First-principles data

1. Ti4In(010) slab (space group Immm, #71), 7.8 Å film: r²SCAN work function 3.74 eV